Computed values

With DFT-HSE06, we obtain for Y_Al-Nᵢ in wurtzite AlN (charge 0, spin 1/2, about Cs symmetry, nucleus: Al with 4 N at 1.79 to 1.88 Å, 1.79 Å from the atom with the most spin, mean of 2 alike) (remark: the isotropic part lacks core polarization) a smallest-magnitude principal component of A(²⁷Al) of 21.9 MHz, an aluminum-27 A-tensor principal value ranked second by magnitude of 22.8 MHz and an aluminum-27 A-tensor principal value with the largest magnitude of 42.1 MHz.